When SnCaBa2Te4 in P2/m, no. 10 is calculated with SevenNet-l3i5 (machine-learned potential), the formation energy is -1.38 eV per atom. When Hg7S5Te2 in R3m, no. 160 is calculated with r²SCAN (remark: without LO-TO splitting), the highest zone-center phonon is 273 cm⁻¹. We ran rev-vdW-DF2 on GaAl2Ag3Se6 in P31m, no. 157 and found that its electron effective mass is 0.06 electron masses. We ran DFT-LDA on Al3Hf in Pm-3m, no. 221 (pressure: 12 GPa) and found that its volume is 14.9 Å³ per atom. We ran mTASK on CuGeNO in Pmmn, no. 59 and found that its calculated smallest direct gap is 0.494 eV. When Cu4AgTi in F-43m, no. 216 is calculated with HSE, the formation energy is 0.02 eV per atom. We ran GGA-PBEsol on Ag3Ge in Pm-3m and found that its formation energy is 0.07 eV per atom. We ran GGA-PBEsol on Ba2Te2SeS3 in Fmm2, no. 42 and found that its density of states within about 0.4 eV of the Fermi level is 0.181 states/eV per atom and its highest zone-centre vibration of the computed cell is 238.0 cm⁻¹. When sinoite (Si2N2O) (biaxial ε_∥ = +0.8%, (100) plane) is calculated with DD-r2SCANH, the calculated smallest direct gap is 8.055 eV. When TaAlAg4 in F-43m is calculated with r2SCAN+rVV10, the density of states within about 0.2 eV of the Fermi level is 1.085 states/eV per atom. When ordered IrIn0.2Al0.8 in P4/mmm, no. 123 is calculated with BEEF-vdW, the formation energy is -0.78 eV per atom. When Au2BeBr4 in I-42m, no. 121 is calculated with r²SCAN, the volume is 28.5 Å³ per atom.